According to HSE06, the nitrogen-on-oxygen substitutional defect in amorphous indium-gallium-zinc oxide (In:Ga:Zn molar ratio of 2:2:1) (at an O site originally bonded to In at 2.12 Å, Zn at 2.13 Å, In at 2.19 Å, In at 2.25 Å, Fermi level at the conduction band minimum, against ½N2 and ½O2) (remark: a learned potential made the glass; not checked against measurements, and a related check on crystals missed; a single hole may be bound too weakly; one site in one model) has an energy required to form the defect in charge state 0 of 4.70 eV.
According to RPBE//rev-vdW-DF2, CF3C(O)CC(CF3)O/θ-CuAl2(001) (Al-terminated) (remark: the same calculation in rev-vdW-DF2 missed its lab check) has a formation energy with H2O(g), CH4(g), HF(g) and H2(g) as reference species of 10.23 eV.
At the RPBE//rev-vdW-DF2 level, CCHCHC_ads on ruthenium (10-11) (remark: the same calculation in rev-vdW-DF2 missed its lab check) shows a formation energy referenced to gas-phase CH4 and H2 of 4.29 eV.
At the rev-vdW-DF2 level, Cu(vtms) adsorbed on Cu(111) (vtms: vinyltrimethylsilane, SiC5H12) (remark: this method missed its lab check) shows a formation energy ΔEf with respect to solid copper and gaseous CH4, SiH4 and H2 of 2.63 eV.
According to r2SCAN+rVV10//rev-vdW-DF2, CH3CH2CHC adsorbed on an aluminum-terminated γ-TiAl(110) slab (remark: the same calculation in rev-vdW-DF2 missed its lab check; the slab's lower magnetic state isn't used) has a formation energy referenced to gas-phase CH4 and H2 of 3.53 eV.
At the r2SCAN level, a vacant O site near the interface of the Hf0.5Zr0.5O2/SiO2 stack on the (001) face of Si (2.8 Å into the amorphous Hf0.5Zr0.5O2 from interface 3, the second interface of SiO2 with Hf0.5Zr0.5O2, at a site bonded to 1 Hf + 3 Zr, Fermi level at the VBM of Si, against O2 molecules) (remark: one site in one model; not checked against measurements) shows a formation energy of the +1 charge state of 6.20 eV and a formation energy of the 0 charge state of 6.29 eV.
According to HISS, F on O's site in amorphous In-Zn oxide (In:Zn = 5:1) (at an O site originally bonded to Zn at 1.93 Å, In at 2.10 Å, In at 2.14 Å, Fermi level at the conduction band minimum, against ½F2 and ½O2) (remark: a learned potential made the glass; not checked against measurements; one site in one model) has an energy required to form the defect in charge state +1 of -1.81 eV.
At the HISS level, Cl interstitial in an amorphous Ga-Zn mixed oxide (Ga:Zn = 5:1 by moles of metal) (three-coordinate chloride site when q = -1, r(Ga–Cl) = 2.30 Å, r(Zn–Cl) = 2.33 and 2.81 Å, EC − EF = 0, ½Cl2 reference state) (remark: a learned potential made the glass; not checked against measurements; one site in one model; includes a lasting rearrangement of the glass) shows an energy required to form the defect in charge state -1 of -1.42 eV.
According to RPBE//rev-vdW-DF2, NH2 on NH-precovered Rh(111) (7.9 NH/nm²) (lateral cell area: 1.01 nm²) (remark: the same calculation in rev-vdW-DF2 missed its lab check on clean surfaces; the layer rearranges into a higher form than its reference, and a lower one may exist) has a formation energy referenced to gas-phase NH3 and H2 of 1.31 eV and an adsorption energy penalty vs. the clean surface (positive = weaker binding) of 1.23 eV.
At the HSE06 level, Cl_O in a-InGaZnO4 (cooling rate 270 K/ps) (at an O site with original Zn–O bonds of 1.87 and 1.98 Å and In–O bonds of 2.08 and 2.22 Å, EF at the CBM, referenced to ½Cl2 and ½O2) (remark: a learned potential made the glass; not checked against measurements; one site in one model; includes a lasting rearrangement of the glass) shows an energy required to form the defect in charge state +1 of 1.66 eV and an energy required to form the defect in charge state -1 of 2.24 eV.
At the optB88-vdW//rev-vdW-DF2 level, CH3C(CH)N adsorbed on the (110) facet of Al3Ta with Al as the terminating layer (remark: the same calculation in rev-vdW-DF2 missed its lab check) shows a formation energy w.r.t. CH4(g) + NH3(g) + H2(g) of 2.38 eV.
At the HISS level, O vacancy near the amorphous Al2O3/amorphous InGaZn4O7 interface (at a depth of 0.7 Å in amorphous Al2O3 from interface 1, with 2 Al and 1 Zn nearest neighbors, EF = E_VBM of a-InGaZn4O7, relative to molecular O2) (remark: one site in one model; includes a wider rearrangement of the stack; not checked against measurements) shows a formation energy of the +1 charge state of 2.93 eV and a formation energy of the 0 charge state of 6.03 eV.